According to harmonic transition-state theory on RPBE//rev-vdW-DF2, Hf(NH)F3* → Hf(NH)F2* + F* on Hf/N-terminated HfN(100) has a log10(k_f/s⁻¹) at 200 °C of 1.9, a log10(k_f/s⁻¹) at 300 °C of 4.0, a log10(k_f/s⁻¹) at 400 °C of 5.4 and a log10 of the site-normalized backward rate constant in s⁻¹ at unit coverages, 300 °C of 5.1.
At the harmonic transition-state theory on RPBE//rev-vdW-DF2 level, the surface reaction SiF₄_ads → SiF₃_ads + F_ads on CoSi₂(110), Co/Si termination shows a log10(k_f/s⁻¹) at 200 °C of -1.2, a log10(k_f/s⁻¹) at 300 °C of 1.0, a log10(k_f/s⁻¹) at 400 °C of 2.6, a log10 of the site-normalized backward rate constant in s⁻¹ at unit coverages, 300 °C of 0.3 and a log10 of the reaction probability per gas-surface collision at 300 °C of -14.7.
At the harmonic transition-state theory on r2SCAN+rVV10//rev-vdW-DF2 level, the reaction HCOOH* → HCOO* + H* on Ir(211) precovered with 1.6 (MeCp) per nm² (1.82 nm² cell) (remark: the same calculation in rev-vdW-DF2 missed its lab check on clean surfaces' barriers) shows a log10(k_f/s⁻¹) at 200 °C of 12.5, a log10(k_f/s⁻¹) at 300 °C of 12.6, a log10(k_f/s⁻¹) at 400 °C of 12.7 and a log10 of the site-normalized backward rate constant in s⁻¹ at unit coverages, 300 °C of 0.1.
At the harmonic transition-state theory on RPBE//rev-vdW-DF2 level, SiH₃I(ads) → SiH₃(ads) + I(ads) on C54-TiSi₂(131) (Si/Ti termination, a < b < c) (remark: it probably has a faster way to split; no saddle, as the path falls straight to the products) shows a log10(k_f/s⁻¹) at 200 °C of 12.1, a log10(k_f/s⁻¹) at 300 °C of 12.2, a log10(k_f/s⁻¹) at 400 °C of 12.3, a log10 of the site-normalized backward rate constant in s⁻¹ at unit coverages, 300 °C of 2.2 and a log10 of the reaction probability per gas-surface collision at 300 °C of 0.0.
According to harmonic transition-state theory on rev-vdW-DF2, the reaction Ru(CH3)Cp(CO)2* → Ru(CH3)(CO)2* + (Cp)* on Ru(0001) precovered with 1.9 (Cp) per nm² (1.59 nm² cell) (remark: this method missed its lab check on clean surfaces' barriers; only an estimate, as no saddle converged; may be too fast, as any rise to the separated fragments isn't counted) has a log10(k_f/s⁻¹) at 200 °C of 7.7, a log10(k_f/s⁻¹) at 300 °C of 8.6, a log10(k_f/s⁻¹) at 400 °C of 9.3 and a log10(reaction probability per collision from the gas) at 300 °C, site blocking by the layer ignored of 0.0.
According to harmonic transition-state theory on optB88-vdW//rev-vdW-DF2, the reaction Cu(hfac)(vtms)* → Cu(CF3C(O)CC(CF3)O)(vtms)* + H* on Al-terminated θ-CuAl2(001) precovered with 1.6 hfac per nm² (1.83 nm² cell, hfac: hexafluoroacetylacetonate, vtms: vinyltrimethylsilane, SiC5H12) (remark: the same calculation in rev-vdW-DF2 missed its lab check on clean surfaces' barriers; the surface itself rearranges; the layer rearranges into a higher form than its reference, and a lower one may exist; may be too fast, as any rise to the separated fragments isn't counted) has a log10(k_f/s⁻¹) at 200 °C of -10.4, a log10(k_f/s⁻¹) at 300 °C of -6.4, a log10(k_f/s⁻¹) at 400 °C of -3.5 and a log10(reaction probability per collision from the gas) at 300 °C, site blocking by the layer ignored of -0.8.
According to harmonic transition-state theory on r2SCAN+rVV10//rev-vdW-DF2, the decomposition of surface-bound SiH₂Cl₂ to surface-bound SiH₂Cl and Cl on Si-terminated PtSi(011) (b < a < c) bearing an Si precoverage of 15.8 per nm² (1.58 nm² cell) (remark: the same calculation in rev-vdW-DF2 missed its lab check on clean surfaces' barriers; the search may have missed a lower arrangement of the layer) has a log10(k_f/s⁻¹) at 200 °C of 5.7, a log10(k_f/s⁻¹) at 300 °C of 6.8, a log10(k_f/s⁻¹) at 400 °C of 7.5 and a log10 of the reaction probability per gas-surface collision at 300 °C of -5.5.
At the harmonic transition-state theory on rev-vdW-DF2 level, *Mo(HBr)(NH)Br₃ → *Mo(NH)Br₃ + *HBr on β-Mo₂N(001) (Mo/N-terminated) (remark: this method missed its lab check on barriers) shows a log10(k_f/s⁻¹) at 200 °C of 4.5, a log10(k_f/s⁻¹) at 300 °C of 6.0 and a log10(k_f/s⁻¹) at 400 °C of 7.1.
According to harmonic transition-state theory on r2SCAN+rVV10//rev-vdW-DF2, the reaction H2O* → OH* + H* on Si-terminated IrSi(011) (axes b < a < c) precovered with 5.1 OH per nm² (1.57 nm² cell) (remark: the same calculation in rev-vdW-DF2 missed its lab check on clean surfaces' barriers) has a log10(k_f/s⁻¹) at 200 °C of 3.3, a log10(k_f/s⁻¹) at 300 °C of 5.0, a log10(k_f/s⁻¹) at 400 °C of 6.2 and a log10(reaction probability per collision from the gas) at 300 °C, site blocking by the layer ignored of -4.8.
At the harmonic transition-state theory on rev-vdW-DF2 level, the SiF₂CH₃* → SiFCH₃* + F* step on ZrSi₂(021) with Si termination and axes c < a < b (remark: this method missed its lab check on barriers) shows a log10(k_f/s⁻¹) at 200 °C of 1.4, a log10(k_f/s⁻¹) at 300 °C of 3.3, a log10(k_f/s⁻¹) at 400 °C of 4.6 and a log10 of the site-normalized backward rate constant in s⁻¹ at unit coverages, 300 °C of 3.9.
According to harmonic transition-state theory on rev-vdW-DF2, the reaction CH3C(O)2CHC(O)O* → CH3C(O)2CHCO* + O* on Rh(100) (remark: this method missed its lab check on barriers) has a log10(k_f/s⁻¹) at 200 °C of 2.9, a log10(k_f/s⁻¹) at 300 °C of 4.7, a log10(k_f/s⁻¹) at 400 °C of 6.1 and a log10 of the site-normalized backward rate constant in s⁻¹ at unit coverages, 300 °C of 2.4.
At the harmonic transition-state theory on optB88-vdW//rev-vdW-DF2 level, the reaction CH3Cl* → CH3* + Cl* on Al-terminated Ni2Al3(10-11) (remark: the same calculation in rev-vdW-DF2 missed its lab check on barriers) shows a log10(k_f/s⁻¹) at 200 °C of 11.6, a log10(k_f/s⁻¹) at 300 °C of 11.8, a log10(k_f/s⁻¹) at 400 °C of 12.0, a log10 of the site-normalized backward rate constant in s⁻¹ at unit coverages, 300 °C of -12.0 and a log10 of the reaction probability per gas-surface collision at 300 °C of 0.0.
At the harmonic transition-state theory on RPBE//rev-vdW-DF2 level, Ta(CH₃)₃Cl₂* → Ta(CH₃)₃Cl* + Cl* on Al-terminated Al₃Ta(110) with 7.2 Cl nm⁻² preadsorbed (1.4 nm² cell) (remark: the surface itself rearranges; the layer rearranges into a lower form than its reference; the layer has a lower arrangement that the search missed; the barrier may be far too high, as the path may not begin at the reactant's lowest pose; counts from the reactant's rearranged layer; may include a further rebuilding of the surface; only an estimate, as no saddle converged; may be too fast, as any rise to the separated fragments isn't counted; the reactant is unbound in this method, so this means little) shows a log10(k_f/s⁻¹) at 200 °C of -0.7, a log10(k_f/s⁻¹) at 300 °C of 1.9 and a log10(k_f/s⁻¹) at 400 °C of 3.7.
According to harmonic transition-state theory on rev-vdW-DF2, the reaction Co(acac)2* → Co(CH3C(O)CHC(CH2)O)(acac)* + H* on Co/Si-terminated CoSi(100) precovered with 1.9 acac per nm² (1.56 nm² cell, acac: acetylacetonate) (remark: this method missed its lab check on clean surfaces' barriers; may be too fast, as any rise to the separated fragments isn't counted) has a log10(k_f/s⁻¹) at 200 °C of 0.4, a log10(k_f/s⁻¹) at 300 °C of 2.4 and a log10(k_f/s⁻¹) at 400 °C of 3.8.
At the harmonic transition-state theory on r2SCAN+rVV10//rev-vdW-DF2 level, the reaction NiCp(NO)* → Ni(NO)* + (Cp)* on Si-terminated NiSi2(111) precovered with 15.6 Ni per nm² (1.15 nm² cell) (remark: the same calculation in rev-vdW-DF2 missed its lab check on clean surfaces' barriers; the surface itself rearranges; may be too fast, as any rise to the separated fragments isn't counted) shows a log10(k_f/s⁻¹) at 200 °C of 6.3, a log10(k_f/s⁻¹) at 300 °C of 7.3, a log10(k_f/s⁻¹) at 400 °C of 8.1 and a log10 of the reaction probability per gas-surface collision at 300 °C of 0.0.
According to harmonic transition-state theory on r2SCAN+rVV10//rev-vdW-DF2, the SiHCl₃* → SiCl₃* + H* step on Ni-terminated δ-Ni₂Si(100), indexed with b < a < c, at an Si precoverage of 13.4 nm⁻² (1.05 nm² cell) (remark: the same calculation in rev-vdW-DF2 missed its lab check on clean surfaces' barriers; the surface itself rearranges) has a log10(k_f/s⁻¹) at 200 °C of 6.9, a log10(k_f/s⁻¹) at 300 °C of 7.8, a log10(k_f/s⁻¹) at 400 °C of 8.4, a log10 of the site-normalized backward rate constant in s⁻¹ at unit coverages, 300 °C of -7.4 and a log10 of the reaction probability per gas-surface collision at 300 °C of -4.3.